According to r2SCAN, La replacing Ba (La_Ba) in rhombohedral ordered Ba0.5Sr0.5Zn (space group R3m) (on 1 of 7 sublattice sites) has a DOS near EF (about ±0.4 eV) of 0.947 states/eV per atom. According to SevenNet-l3i5 (machine-learned potential), a neutral vacancy on the Ni sublattice (V_Ni) in tetragonal RuPtNiAl3 (space group P4mm) (24-atom host supercell, chemical potentials taken from the elemental phases) has a formation enthalpy of 1.07 eV. According to HSE06, a neutral Ti-on-Ba antisite in BaTiO3 (space group Amm2) (30-atom cell) has a computed widest DOS gap near the Fermi level EF of 2.632 eV, a computed E_gap (HOMO-LUMO) of 0.434 eV, a total spin magnetic moment of the cell of 2 μB and a highest spin moment of any atom of 1.432 μB. Experimentally, undoped BaTiO3 (tetragonal perovskite) has a band gap of 3.2 eV (approximate value). At the r2SCAN level, tetragonal HfZrIr4Zn2 (space group I-4m2) shows a density of 15.60 g cm⁻³, a mean NN distance of 2.695 Å, a lattice parameter a of 6.115 Å, a cell length c of 13.32 Å and an average distance from Zr to its 8 nearest neighbors of 2.765 Å. According to r2SCAN, tetragonal Sr2AgPd3Al4 (space group P-4m2) has a DOS near EF (about ±0.4 eV) of 0.484 states/eV per atom. At the SCAN+rVV10 level, a neutral In vacancy (site 6 of 6) in In3PAs2 (space group P3m1) (48-atom cell) (remark: doubtful: the moment doesn't fit the electron count, so bands are partly filled on this k-mesh) shows a total spin magnetic moment of the cell of 0.556 μB and a highest spin moment of any atom of 0.099 μB. At the r2SCANh level, beta-Na2ThF6 shows a computed widest DOS gap near the Fermi level EF of 8.608 eV and a computed E_gap (HOMO-LUMO) of 8.608 eV. At the HSE06 level, neutral N at an interstitial site (N_i) in cubic Fe7Pt (space group Im-3m) (supercell of 32 atoms) shows a total spin magnetic moment of the cell of 85.11 μB and a highest spin moment of any atom of 3.224 μB. At the PBEsol level, a (010) slab of Ti3V2C5 (around 8 angstroms thick, outermost titanium swapped out for chromium) shows a workfunction of 4.45 eV. According to LDA, a neutral vacancy on the Zr sublattice (V_Zr) (site 3 of 3) in trigonal Zr3S4Te2 (space group P3m1) (36-atom host supercell, chemical potentials taken from the elemental phases) (remark: doubtful: it includes the strain energy of another functional's geometry) has a formation enthalpy of 5.24 eV. According to r2SCAN+SOC, vanadium replacing Nb in β-W-type Nb3In (on 1 of 24 sublattice sites) has a DOS near EF (about ±0.4 eV) of 1.258 states/eV per atom. According to r2SCAN, a neutral vacancy on the Ni sublattice (V_Ni) (site 2 of 4) in tetragonal RhCo2Ni9 (space group P4/mmm) (48-atom host supercell, chemical potentials taken from the elemental phases) has a formation enthalpy of 1.74 eV.